First-principles data

| compound | symmetry | theory | result |
|---|---|---|---|
| K3Au3As2 | R-3m | hybrid DFT (HSE06) | theoretical min. direct gap 1.60 eV |
| LaPt4Cd intermetallic | No. 123 | DFT (r2SCAN) | volume per atom 18.2 Å3/atom |
| LiNi2ScO4 | Cmmm | r²SCAN+U | enthalpy of formation -2.24 eV per atom |
| potassium copper telluride KCuTe2 | No. 129 | DFT (r2SCAN) | compression modulus 28 GPa |
| lanthanum copper nickel oxide La2CuNiO5 | No. 12 | DFT (r2SCAN) | maximum atomic magnetic moment μ_max 1.47 μ_B; magnetization 0.00 T; energy change from FM to the most stable non-FM ordering -97.8 meV per magnetic atom |
| silver nickel fluoride AgNiF4 | No. 14 | DFT (r2SCAN) | enthalpy of formation -1.79 eV per atom |
| AgCuSiS3 | No. 9 | r²SCANh | theoretical VBM–CBM gap 2.16 eV |
| sodium manganese bismuth phosphide Na3Mn3BiP2 | No. 12 | r²SCAN+rVV10 | volume per atom 20.9 Å3/atom |
| Gd5Bi3 intermetallic | No. 193 | r²SCAN+rVV10 | volume per atom 29.8 Å3/atom |
| matlockite-type BaClF | P4/nmm | hybrid DFT (HSE06) | theoretical VBM–CBM gap 6.83 eV |
| cesium fluorochromate (CsCrO3F) | No. 9 | DD-r²SCANH with spin-orbit coupling | theoretical VBM–CBM gap 6.81 eV |
| CaGeO2(OH)2 | No. 14 | DFT-PBE | volume per atom 9.4 Å3/atom |